Simulation summary

| compound | space group | method | remark | ΔHf [eV atom⁻¹] |
|---|---|---|---|---|
| monoclinic Fr2Na3Cl5 | C2/m | r²SCAN+SOC | doubtful: it includes the strain energy of another functional's geometry | -2.1 |
| cubic NbFeCoSi | F-43m | r2SCAN | - | -0.3 |